Calculated properties

1. Ir(111), with a quarter layer of O in fcc hollows (2×2), surface Ir atom (bonded to 9 Ir, and to O of the adsorbate; 1.2 Å below the adsorbate-free surface's top heavy atom) beside intact adsorbed acetic acid, coverage 0.98 per nm²: r2SCAN ΔSCF on r2SCAN+rVV10 geometries (remark: at best metastable, as a reacted form is lower) Ir 4f7/2 binding energy (referenced to the Fermi level, calibrated to one measured line) 60.52 eV, Ir 4f7/2 BE shift from the substrate signal -0.28 eV, initial-state term of ΔEB(Ir 4f7/2) relative to the substrate line -0.32 eV, final-state component of the Ir 4f7/2 CLS (referenced to the substrate line) 0.04 eV